Calculated properties

GeTeO₄ [Cmmm, no. 65]
functional: rSCAN
harmonic mean of the directional hole effective masses: 0.565 m_e